Calculated properties

bismuth grain boundary diffusion in fcc copper at the Σ9 (221)[1-10] symmetric tilt GB | RPBE (remark: the same calculation in r2SCAN missed its lab check; may depend on the cell's width) | diffusion activation energy along [11-4], including any defect formation: 1.52 eV | activation energy in the easiest direction minus the bulk value: -0.32 eV | effective boundary activation energy with segregation, Qgb + E_seg, minus the bulk activation energy (lowest-Q direction): -1.30 eV
carbon grain boundary diffusion in fcc rhodium at the Σ9 (221)[1-10] symmetric tilt GB | PBEsol (remark: the same calculation in r2SCAN missed its lab check) | diffusion activation energy along [1-10], including any defect formation: 0.44 eV | diffusion activation energy along [11-4], including any defect formation: 2.06 eV | activation energy in the easiest direction minus the bulk value: -1.38 eV | effective boundary activation energy with segregation, Qgb + E_seg, minus the bulk activation energy (lowest-Q direction): -2.03 eV
bulk diffusion of O in fcc Al | r²SCAN (remark: this method missed its lab check) | activation energy for diffusion (including any defect formation energy): 1.24 eV
Cl diffusion along the Σ3 (111)[1-10] symmetric tilt grain boundary in bcc W | RPBE (remark: the same calculation in r2SCAN missed its lab check) | diffusion activation energy along [1-10], including any defect formation: 1.47 eV | diffusion activation energy along [11-2], including any defect formation: 1.47 eV | activation energy in the easiest direction minus the bulk value: -2.40 eV | effective boundary activation energy with segregation, Qgb + E_seg, minus the bulk activation energy (lowest-Q direction): -4.40 eV
copper diffusion along the Σ5 (310)[001] symmetric tilt grain boundary in fcc gold | r²SCAN (remark: this method missed its lab check; may depend on the cell's width) | diffusion activation energy along [1-30], including any defect formation: 0.91 eV | activation energy in the easiest direction minus the bulk value: -0.28 eV | effective boundary activation energy with segregation, Qgb + E_seg, minus the bulk activation energy (lowest-Q direction): -0.51 eV
Mo self-diffusion along the Σ3 (111)[1-10] symmetric tilt grain boundary in bcc Mo | RPBE (remark: the same calculation in r2SCAN missed its lab check) | diffusion activation energy along [1-10], including any defect formation: 1.51 eV | diffusion activation energy along [11-2], including any defect formation: 1.51 eV | activation energy in the easiest direction minus the bulk value: -2.44 eV